According to r2SCAN, YScO₂Te (P2₁/m) has an energy above the convex hull of 4 meV/atom, a cohesive energy of 6.38 eV per atom, a ρ of 5.21 g/cm³ and a formation energy with SOC of -3.160 eV per atom.

According to r2SCAN, Zr₃Ni (Cmcm) (remark: metallic, and in good metals electrons carry most of the heat) has a bulk/shear modulus ratio of 2.99, a compressional wave velocity of 4.72 km/s, a transverse speed of sound of 2.27 km/s, a mean sound velocity vm of 2.55 km/s, a θD of 280 K and a minimum lattice thermal conductivity κ_min of 0.70 W/m-K.